First-principles data

formula, symmetry, method, result
ZrPd6Ag intermetallic, "P4/mmm, tetragonal", r²SCAN, bulk modulus 170 GPa
Na7NbP4, Pmn21, r²SCAN, density of states effective mass for electrons 2.1 m0; effective DOS Nc (T = 300 K) 7.8e+19 per cm³; energy separation between the two lowest conduction bands 0.00 eV; hole effective mass 1.4 m0; effective hole mass for density of states calculations 2.6 m0; valence-band effective DOS at room temperature 1e+20 per cm³
Br2 H1 Tl1, "I4/mcm, tetragonal", r2SCAN+rVV10, volume 26.8 Å3/atom
TaNbVW intermetallic, "Pmmm, orthorhombic", r²SCAN, mean Bader charge on tantalum atoms 0.24 e; mean Bader charge on niobium atoms 0.43 e; mean Bader charge on vanadium atoms 0.39 e; mean Bader charge on tungsten atoms -1.06 e
Li2PaSnCl8 (lithium protactinium tin chloride), "P-1, triclinic", r2SCAN+rVV10, depth of the opposite-spin VBM below the overall VBM 1.54 eV; energy separation between the spin-up and spin-down conduction band minima 0.31 eV
La2Mg4NiAg intermetallic, "Amm2, orthorhombic", r²SCAN, intraband plasma frequency 2.96 eV; Fermi-surface rms average of vF 3.99 ×10⁵ m/s; product of resistivity and mean free path 23.9 ×10⁻¹⁶ Ω m²; minimum unscreened plasma frequency 2.33 eV; largest intraband plasma frequency 3.64 eV; ρλ product along the best axis 16.7 ×10⁻¹⁶ Ω m²
BaPd2Sn5, Immm, r²SCAN, magnitude of the Pd quadrupole coupling constant 27.0 MHz; position of the highest-frequency peak in the palladium NQR spectrum 8.10 MHz
Y6Sn2BiSe3 (yttrium tin bismuth selenide), "C2/m, monoclinic", r2SCAN+rVV10, average volume of yttrium atoms by Bader partitioning 16.8 Å3; average volume of tin atoms by Bader partitioning 40.7 Å3; average volume of bismuth atoms by Bader partitioning 41.5 Å3; average volume of selenium atoms by Bader partitioning 34.1 Å3